DFT results

* tetragonal AgCu2Al [P4mm], (1 1 0) surface, 4.3 Å thick film: DFT (LDA) calculated E_gap 0.00 eV
* MgScNi, (001) film, around 8 Å in thickness, indices relative to the ordered structure's axes, outermost Mg exchanged for In: HSEsol+SOC calculated E_gap 0.00 eV